| Formula | Space group | Case | Method | Remark | Result |
|---|---|---|---|---|---|
| Ir₃Cu₄Al₃(100) | P2/m, No. 10 | film 5.6 angstroms in thickness | DFT-r2SCAN | - | surface energy 1.97 J/m² |
| Pd5AuAs | P4/mmm | neutral Au vacancy, 28-atom cell, from the pure elements | r²SCAN+SOC | doubtful: it includes the strain energy of another functional's geometry | defect formation energy 1.75 eV |
| Ba₄Sr₃Ca₂ | C2/m, No. 12 | - | PET-MAD-S 1.6 (machine-learned potential) | - | volume 55.6 Å³ per atom |
| KLi₂AsBr₆(11-20) | R-3, No. 148 | film 13.4 angstroms in thickness | DFT-HSE06 | - | electron affinity 3.69 eV |